Relaxed structures from a DFT study of atomic N adsorbed on Al-terminated Al3Ti(110) precovered with 10.7 N per nm²

They can include metastable forms and reference structures, such as a clean host or a free molecule. Learned potentials proposed many of the starting structures, and made any amorphous part.

A slab (Al66N16Ti18), relaxed in rev-vdW-DF2 with the first 48 atoms held:
100
Lattice="10.842 0 0 -2.7105 12.9145 0 0 0 22.5" pbc="T T F"
Al 1.355 2.152 6
Al 4.066 2.152 6
Al 6.776 2.152 6
Al 9.487 2.152 6
Al -1.355 6.457 6
Al 1.355 6.457 6
Al 4.066 6.457 6
Al 6.776 6.457 6
Al -1.355 10.762 6
Al 1.355 10.762 6
Al 4.066 10.762 6
Al 6.776 10.762 6
Al 0 0 7.355
Ti 2.711 0 7.355
Al 5.421 0 7.355
Ti 8.132 0 7.355
Ti 0 4.305 7.355
Al 2.71 4.305 7.355
Ti 5.421 4.305 7.355
Al 8.132 4.305 7.355
Al 0 8.61 7.355
Ti 2.711 8.61 7.355
Al 5.421 8.61 7.355
Ti 8.131 8.61 7.355
Al 1.355 2.152 8.71
Al 4.066 2.152 8.71
Al 6.776 2.152 8.71
Al 9.487 2.152 8.71
Al -1.355 6.457 8.71
Al 1.355 6.457 8.71
Al 4.066 6.457 8.71
Al 6.776 6.457 8.71
Al -1.355 10.762 8.71
Al 1.355 10.762 8.71
Al 4.066 10.762 8.71
Al 6.776 10.762 8.71
Ti 0 0 10.066
Al 2.711 0 10.066
Ti 5.421 0 10.066
Al 8.132 0 10.066
Al 0 4.305 10.066
Ti 2.71 4.305 10.066
Al 5.421 4.305 10.066
Ti 8.132 4.305 10.066
Ti 0 8.61 10.066
Al 2.711 8.61 10.066
Ti 5.421 8.61 10.066
Al 8.131 8.61 10.066
Al 3.962 2.088 11.397
Al 9.408 2.14 11.441
Al 1.244 2.22 11.417
Al 6.672 2.189 11.383
Al 1.225 6.431 11.38
Al 6.667 6.431 11.41
Al 3.95 6.494 11.382
Al 9.361 6.493 11.411
Al -1.473 10.698 11.403
Al 3.954 10.722 11.383
Al 1.234 10.797 11.381
Al 6.685 10.78 11.428
Ti -0.168 4.39 12.709
Ti 7.997 0.019 12.821
Ti 5.307 4.29 12.811
Al 2.506 4.37 12.769
Al -0.198 8.563 12.797
Ti 2.6 8.607 12.809
Ti 7.979 8.591 12.761
Al 2.461 12.852 12.8
Ti 2.54 0.002 12.87
Al 7.914 4.267 12.926
Al 5.199 8.612 12.879
Al 7.899 12.903 12.98
N 3.921 1.392 13.216
N 6.613 2.87 13.227
N 1.152 5.667 13.245
N 6.596 5.683 13.225
N 3.888 7.194 13.205
N 3.887 10.016 13.207
N 1.14 11.477 13.199
N 9.28 1.39 13.291
N 9.273 7.279 13.28
N 6.544 11.525 13.252
N 3.844 4.305 14.115
N 1.162 8.582 14.126
N 3.823 12.887 14.134
N 9.328 4.328 14.177
N 6.581 8.585 14.156
N -1.547 12.863 14.278
Al 6.221 1.761 14.729
Al 9.694 2.551 14.719
Al 3.707 2.505 14.806
Al 3.868 6.126 14.824
Al 6.606 6.774 14.826
Al 1.076 10.398 14.812
Al 6.709 10.395 14.812
Al 3.798 11.069 14.822
Al 9.341 6.147 14.869
Al 1.183 6.773 14.852
Al -1.53 11.023 14.943
Al 1.251 1.712 15.075

A slab (Al66N16Ti18), relaxed in rev-vdW-DF2 with the first 48 atoms held:
100
Lattice="10.842 0 0 -2.7105 12.9145 0 0 0 22.5" pbc="T T F"
Al 1.355 2.152 6
Al 4.066 2.152 6
Al 6.776 2.152 6
Al 9.487 2.152 6
Al -1.355 6.457 6
Al 1.355 6.457 6
Al 4.066 6.457 6
Al 6.776 6.457 6
Al -1.355 10.762 6
Al 1.355 10.762 6
Al 4.066 10.762 6
Al 6.776 10.762 6
Al 0 0 7.355
Ti 2.711 0 7.355
Al 5.421 0 7.355
Ti 8.132 0 7.355
Ti 0 4.305 7.355
Al 2.71 4.305 7.355
Ti 5.421 4.305 7.355
Al 8.132 4.305 7.355
Al 0 8.61 7.355
Ti 2.711 8.61 7.355
Al 5.421 8.61 7.355
Ti 8.131 8.61 7.355
Al 1.355 2.152 8.71
Al 4.066 2.152 8.71
Al 6.776 2.152 8.71
Al 9.487 2.152 8.71
Al -1.355 6.457 8.71
Al 1.355 6.457 8.71
Al 4.066 6.457 8.71
Al 6.776 6.457 8.71
Al -1.355 10.762 8.71
Al 1.355 10.762 8.71
Al 4.066 10.762 8.71
Al 6.776 10.762 8.71
Ti 0 0 10.066
Al 2.711 0 10.066
Ti 5.421 0 10.066
Al 8.132 0 10.066
Al 0 4.305 10.066
Ti 2.71 4.305 10.066
Al 5.421 4.305 10.066
Ti 8.132 4.305 10.066
Ti 0 8.61 10.066
Al 2.711 8.61 10.066
Ti 5.421 8.61 10.066
Al 8.131 8.61 10.066
Al 3.948 2.104 11.393
Al 1.234 2.213 11.387
Al 6.662 2.184 11.401
Al 9.358 2.167 11.393
Al 1.242 6.367 11.373
Al 6.682 6.44 11.399
Al 3.976 6.467 11.357
Al 9.409 6.496 11.437
Al -1.455 10.712 11.389
Al 1.252 10.777 11.401
Al 6.661 10.845 11.412
Al 3.971 10.728 11.468
Ti 7.989 0.066 12.745
Al 10.663 0.165 12.72
Ti -0.155 4.294 12.756
Al 2.518 4.259 12.788
Ti 5.32 4.326 12.809
Ti 2.582 8.453 12.761
Ti -0.093 12.86 12.833
Al 5.223 0.003 12.895
Al 7.92 4.312 12.889
Al 5.171 8.624 12.942
Ti 7.968 8.653 12.852
Al -0.218 8.639 12.952
N 3.877 1.388 13.209
N 6.592 2.912 13.222
N 6.629 5.718 13.213
N 3.939 7.13 13.185
N 9.269 7.266 13.246
N -1.474 10.058 13.236
N 1.216 11.501 13.247
N 9.28 1.38 13.263
N 1.146 2.969 13.251
N 3.719 9.952 13.326
N 1.124 0.04 14.118
N 3.869 4.275 14.12
N 6.632 0.039 14.163
N 9.312 4.304 14.16
N 1.21 8.574 14.192
N 6.56 8.568 14.238
Al 1.768 10.339 14.63
Al -2.011 11.195 14.616
Al 6.616 1.854 14.841
Al 3.884 2.464 14.822
Al 3.808 6.081 14.82
Al 9.434 6.126 14.804
Al 1.183 1.86 14.854
Al 9.334 2.499 14.86
Al 6.552 6.716 14.859
Al 1.2 6.771 14.937
Al 4.141 11.174 14.851
Al 6.514 10.286 15.097

A slab (Al66N16Ti18), relaxed in rev-vdW-DF2 with the first 48 atoms held:
100
Lattice="10.842 0 0 -2.7105 12.9145 0 0 0 22.5" pbc="T T F"
Al 1.355 2.152 6
Al 4.066 2.152 6
Al 6.776 2.152 6
Al 9.487 2.152 6
Al -1.355 6.457 6
Al 1.355 6.457 6
Al 4.066 6.457 6
Al 6.776 6.457 6
Al -1.355 10.762 6
Al 1.355 10.762 6
Al 4.066 10.762 6
Al 6.776 10.762 6
Al 0 0 7.355
Ti 2.711 0 7.355
Al 5.421 0 7.355
Ti 8.132 0 7.355
Ti 0 4.305 7.355
Al 2.71 4.305 7.355
Ti 5.421 4.305 7.355
Al 8.132 4.305 7.355
Al 0 8.61 7.355
Ti 2.711 8.61 7.355
Al 5.421 8.61 7.355
Ti 8.131 8.61 7.355
Al 1.355 2.152 8.71
Al 4.066 2.152 8.71
Al 6.776 2.152 8.71
Al 9.487 2.152 8.71
Al -1.355 6.457 8.71
Al 1.355 6.457 8.71
Al 4.066 6.457 8.71
Al 6.776 6.457 8.71
Al -1.355 10.762 8.71
Al 1.355 10.762 8.71
Al 4.066 10.762 8.71
Al 6.776 10.762 8.71
Ti 0 0 10.066
Al 2.711 0 10.066
Ti 5.421 0 10.066
Al 8.132 0 10.066
Al 0 4.305 10.066
Ti 2.71 4.305 10.066
Al 5.421 4.305 10.066
Ti 8.132 4.305 10.066
Ti 0 8.61 10.066
Al 2.711 8.61 10.066
Ti 5.421 8.61 10.066
Al 8.131 8.61 10.066
Al 3.982 2.139 11.427
Al 9.378 2.095 11.39
Al 1.244 2.188 11.385
Al 6.665 2.218 11.406
Al 1.247 6.436 11.406
Al 6.645 6.41 11.398
Al 3.946 6.482 11.421
Al 9.367 6.497 11.386
Al -1.465 10.729 11.385
Al 3.954 10.696 11.405
Al 1.271 10.779 11.426
Al 6.666 10.814 11.389
Ti 2.579 0.002 12.805
Ti -0.106 4.299 12.807
Ti 5.261 4.323 12.755
Al 7.933 4.35 12.785
Ti 2.554 8.584 12.754
Al 5.225 8.564 12.793
Ti 8.024 8.624 12.811
Al 2.492 4.294 12.898
Al -0.22 8.62 12.887
Ti 5.246 12.909 12.861
Al 7.888 12.911 12.855
Al 5.187 0.001 12.976
N 9.298 1.406 13.203
N 1.183 2.886 13.212
N 1.174 5.702 13.226
N 9.302 7.204 13.207
N -1.525 10.028 13.212
N 6.59 11.496 13.204
N 3.851 1.396 13.253
N 6.563 5.642 13.256
N 3.857 7.285 13.278
N 1.139 11.524 13.25
N 1.149 0 14.149
N 9.285 4.31 14.118
N 6.582 8.591 14.125
N 3.887 4.328 14.167
N 1.169 8.595 14.16
N 3.873 12.91 14.271
Al 1.1 1.823 14.822
Al 4.022 2.512 14.816
Al 9.212 2.494 14.802
Al 9.296 6.129 14.824
Al 1.183 6.784 14.833
Al 6.607 6.773 14.848
Al 1.313 10.404 14.81
Al 6.5 10.413 14.808
Al -1.61 11.092 14.822
Al 3.918 6.141 14.857
Al 6.612 1.815 14.98
Al 3.901 11.086 14.975

A slab (Al66N16Ti18), relaxed in rev-vdW-DF2 with the first 48 atoms held:
100
Lattice="10.842 0 0 -2.7105 12.9145 0 0 0 22.5" pbc="T T F"
Al 1.355 2.152 6
Al 4.066 2.152 6
Al 6.776 2.152 6
Al 9.487 2.152 6
Al -1.355 6.457 6
Al 1.355 6.457 6
Al 4.066 6.457 6
Al 6.776 6.457 6
Al -1.355 10.762 6
Al 1.355 10.762 6
Al 4.066 10.762 6
Al 6.776 10.762 6
Al 0 0 7.355
Ti 2.711 0 7.355
Al 5.421 0 7.355
Ti 8.132 0 7.355
Ti 0 4.305 7.355
Al 2.71 4.305 7.355
Ti 5.421 4.305 7.355
Al 8.132 4.305 7.355
Al 0 8.61 7.355
Ti 2.711 8.61 7.355
Al 5.421 8.61 7.355
Ti 8.131 8.61 7.355
Al 1.355 2.152 8.71
Al 4.066 2.152 8.71
Al 6.776 2.152 8.71
Al 9.487 2.152 8.71
Al -1.355 6.457 8.71
Al 1.355 6.457 8.71
Al 4.066 6.457 8.71
Al 6.776 6.457 8.71
Al -1.355 10.762 8.71
Al 1.355 10.762 8.71
Al 4.066 10.762 8.71
Al 6.776 10.762 8.71
Ti 0 0 10.066
Al 2.711 0 10.066
Ti 5.421 0 10.066
Al 8.132 0 10.066
Al 0 4.305 10.066
Ti 2.71 4.305 10.066
Al 5.421 4.305 10.066
Ti 8.132 4.305 10.066
Ti 0 8.61 10.066
Al 2.711 8.61 10.066
Ti 5.421 8.61 10.066
Al 8.131 8.61 10.066
Al 3.987 2.14 11.441
Al 9.385 2.089 11.397
Al 1.252 2.188 11.382
Al 6.666 2.22 11.418
Al 1.247 6.431 11.41
Al 6.647 6.431 11.38
Al 3.94 6.494 11.411
Al 9.372 6.494 11.381
Al -1.466 10.722 11.383
Al 3.949 10.699 11.403
Al 1.265 10.781 11.429
Al 6.655 10.796 11.381
Ti 5.254 4.391 12.708
Ti 2.578 0.02 12.822
Ti -0.113 4.29 12.81
Al 7.928 4.37 12.768
Ti 2.559 8.591 12.761
Al 5.224 8.563 12.797
Ti 8.022 8.605 12.81
Al 7.884 12.85 12.798
Ti 7.964 0.003 12.871
Al 2.495 4.267 12.927
Al -0.221 8.612 12.879
Al 2.479 12.904 12.98
N 9.347 1.393 13.217
N 1.195 2.869 13.227
N 1.177 5.682 13.224
N 6.575 5.668 13.245
N 9.311 7.193 13.204
N -1.533 10.016 13.207
N 6.562 11.477 13.199
N 3.861 1.392 13.291
N 3.854 7.279 13.28
N 1.125 11.525 13.253
N 9.266 4.305 14.115
N 6.584 8.582 14.126
N -1.598 12.886 14.134
N 3.909 4.328 14.179
N 1.161 8.585 14.156
N 3.876 12.864 14.278
Al 0.792 1.759 14.723
Al 4.28 2.552 14.716
Al 9.128 2.507 14.808
Al 9.289 6.126 14.823
Al 1.189 6.774 14.826
Al 1.29 10.394 14.812
Al 6.498 10.397 14.812
Al -1.622 11.068 14.822
Al 3.922 6.147 14.869
Al 6.603 6.773 14.853
Al 3.891 11.024 14.942
Al 6.675 1.712 15.078

A slab (Al66N16Ti18), relaxed in rev-vdW-DF2 with the first 48 atoms held:
100
Lattice="10.842 0 0 -2.7105 12.9145 0 0 0 22.5" pbc="T T F"
Al 1.355 2.152 6
Al 4.066 2.152 6
Al 6.776 2.152 6
Al 9.487 2.152 6
Al -1.355 6.457 6
Al 1.355 6.457 6
Al 4.066 6.457 6
Al 6.776 6.457 6
Al -1.355 10.762 6
Al 1.355 10.762 6
Al 4.066 10.762 6
Al 6.776 10.762 6
Al 0 0 7.355
Ti 2.711 0 7.355
Al 5.421 0 7.355
Ti 8.132 0 7.355
Ti 0 4.305 7.355
Al 2.71 4.305 7.355
Ti 5.421 4.305 7.355
Al 8.132 4.305 7.355
Al 0 8.61 7.355
Ti 2.711 8.61 7.355
Al 5.421 8.61 7.355
Ti 8.131 8.61 7.355
Al 1.355 2.152 8.71
Al 4.066 2.152 8.71
Al 6.776 2.152 8.71
Al 9.487 2.152 8.71
Al -1.355 6.457 8.71
Al 1.355 6.457 8.71
Al 4.066 6.457 8.71
Al 6.776 6.457 8.71
Al -1.355 10.762 8.71
Al 1.355 10.762 8.71
Al 4.066 10.762 8.71
Al 6.776 10.762 8.71
Ti 0 0 10.066
Al 2.711 0 10.066
Ti 5.421 0 10.066
Al 8.132 0 10.066
Al 0 4.305 10.066
Ti 2.71 4.305 10.066
Al 5.421 4.305 10.066
Ti 8.132 4.305 10.066
Ti 0 8.61 10.066
Al 2.711 8.61 10.066
Ti 5.421 8.61 10.066
Al 8.131 8.61 10.066
Al 3.964 2.088 11.398
Al 9.41 2.14 11.441
Al 1.245 2.22 11.418
Al 6.675 2.189 11.382
Al 1.226 6.433 11.378
Al 6.668 6.431 11.411
Al 3.951 6.493 11.381
Al 9.361 6.495 11.41
Al -1.472 10.699 11.403
Al 3.955 10.721 11.383
Al 1.234 10.795 11.381
Al 6.686 10.78 11.428
Ti -0.168 4.396 12.703
Ti 7.999 0.02 12.823
Ti 5.308 4.289 12.811
Al 2.506 4.371 12.768
Al -0.197 8.564 12.798
Ti 2.601 8.604 12.809
Ti 7.981 8.594 12.763
Al 2.463 12.846 12.795
Ti 2.544 0.004 12.871
Al 7.916 4.264 12.928
Al 5.2 8.611 12.878
Al 7.901 12.901 12.98
N 3.931 1.391 13.218
N 6.616 2.869 13.228
N 1.155 5.67 13.243
N 6.598 5.681 13.225
N 3.89 7.192 13.205
N 3.888 10.015 13.206
N 1.138 11.476 13.199
N 9.285 1.39 13.292
N 9.275 7.279 13.28
N 6.544 11.525 13.252
N 3.843 4.304 14.116
N 1.164 8.581 14.126
N 3.822 12.884 14.133
N 9.332 4.327 14.178
N 6.581 8.583 14.155
N -1.545 12.858 14.279
Al 6.198 1.755 14.717
Al 9.718 2.555 14.707
Al 3.703 2.506 14.808
Al 3.869 6.125 14.825
Al 6.607 6.773 14.825
Al 1.08 10.397 14.812
Al 6.706 10.393 14.813
Al 3.8 11.066 14.822
Al 9.343 6.147 14.869
Al 1.185 6.773 14.852
Al -1.531 11.014 14.934
Al 1.258 1.7 15.087

A slab (Al66N15Ti18), relaxed in rev-vdW-DF2 with the first 48 atoms held:
99
Lattice="10.842 0 0 -2.7105 12.9145 0 0 0 22.5" pbc="T T F"
Al 1.355 2.152 6
Al 4.066 2.152 6
Al 6.776 2.152 6
Al 9.487 2.152 6
Al -1.355 6.457 6
Al 1.355 6.457 6
Al 4.066 6.457 6
Al 6.776 6.457 6
Al -1.355 10.762 6
Al 1.355 10.762 6
Al 4.066 10.762 6
Al 6.776 10.762 6
Al 0 0 7.355
Ti 2.711 0 7.355
Al 5.421 0 7.355
Ti 8.132 0 7.355
Ti 0 4.305 7.355
Al 2.71 4.305 7.355
Ti 5.421 4.305 7.355
Al 8.132 4.305 7.355
Al 0 8.61 7.355
Ti 2.711 8.61 7.355
Al 5.421 8.61 7.355
Ti 8.131 8.61 7.355
Al 1.355 2.152 8.71
Al 4.066 2.152 8.71
Al 6.776 2.152 8.71
Al 9.487 2.152 8.71
Al -1.355 6.457 8.71
Al 1.355 6.457 8.71
Al 4.066 6.457 8.71
Al 6.776 6.457 8.71
Al -1.355 10.762 8.71
Al 1.355 10.762 8.71
Al 4.066 10.762 8.71
Al 6.776 10.762 8.71
Ti 0 0 10.066
Al 2.711 0 10.066
Ti 5.421 0 10.066
Al 8.132 0 10.066
Al 0 4.305 10.066
Ti 2.71 4.305 10.066
Al 5.421 4.305 10.066
Ti 8.132 4.305 10.066
Ti 0 8.61 10.066
Al 2.711 8.61 10.066
Ti 5.421 8.61 10.066
Al 8.131 8.61 10.066
Al 3.975 2.128 11.429
Al 9.372 2.093 11.392
Al 1.24 2.174 11.392
Al 6.657 2.218 11.405
Al 1.242 6.431 11.409
Al 6.651 6.428 11.417
Al 3.943 6.489 11.42
Al 9.352 6.503 11.395
Al -1.452 10.684 11.386
Al 3.97 10.695 11.395
Al 1.282 10.792 11.399
Al 6.701 10.794 11.4
Ti -0.122 4.278 12.813
Ti 5.246 4.323 12.752
Al 7.92 4.349 12.791
Al -0.206 8.571 12.785
Ti 2.573 8.621 12.772
Al 5.217 8.577 12.795
Ti 7.99 8.612 12.766
Ti -0.165 12.889 12.822
Ti 7.944 0.008 12.851
Al 2.477 4.287 12.893
Al 7.88 12.891 12.905
Al 2.464 12.912 12.963
N 3.837 1.379 13.246
N 9.301 1.407 13.206
N 1.177 2.872 13.216
N 1.15 5.688 13.219
N 9.264 7.268 13.246
N 1.146 11.501 13.207
N 6.546 11.509 13.201
N 6.546 5.626 13.269
N 3.843 7.288 13.27
N 9.273 4.32 14.125
N 1.132 8.592 14.109
N 6.564 8.585 14.113
N 3.87 4.326 14.162
N -1.569 12.896 14.202
N 3.858 12.894 14.262
Al 1.107 1.832 14.841
Al 4.002 2.503 14.806
Al 9.196 2.495 14.806
Al 9.292 6.143 14.845
Al 1.153 6.788 14.816
Al 6.597 6.782 14.839
Al 1.157 10.402 14.799
Al 6.585 10.407 14.793
Al 3.888 6.143 14.852
Al -1.567 11.095 14.948
Al 6.592 1.797 14.978
Al 3.864 11.057 14.955
